- Sr2Cu2ZnO2S2 [I4/mmm], (100) surface, 6.0 Å film: DFT-HSE06 γ_surf 0.8 J/m2
- Ba2PtNi(11-20) surface [R3m], slab thickness = 8.6 Å: DFT-r2SCAN (remark: doubtful: it includes the strain energy of another functional's geometry) γ_surf 0.6 J/m2
- SrNi2Ga2(010) surface [Fddd], slab thickness = 7.8 Å: PET-OMat-S (machine-learned potential) γ_surf 0.9 J/m2
- TaMo2(110) surface [P4/mmm], slab thickness = 6.7 Å: DFT-PBEsol γ_surf 3.2 J/m2
- Tl5F3Br2(010) surface [C2/m], slab thickness = 4.3 Å: DFT-r2SCAN γ_surf 0.1 J/m2
- CoAl [P3m1], (11-20) surface, 5.3 Å film: EAM (force field) γ_surf 2.6 J/m2
- Sc3IrGa5(10-10) surface [P-62m], slab thickness = 11.4 Å: DFT-HSE06 (remark: doubtful: it includes the strain energy of another functional's geometry) γ_surf 1.6 J/m2
- Rb2CdZn2O4(110) surface [C2/m], slab thickness = 9.8 Å: DFT-PBEsol (remark: doubtful: the reference from which the result counts may be unsound) γ_surf 0.5 J/m2